Computed values

| compound | symmetry | method | mean atomic volume [Å³/atom] |
|---|---|---|---|
| CoTeSe | Pbca | DFT-r2SCAN | 19.7 |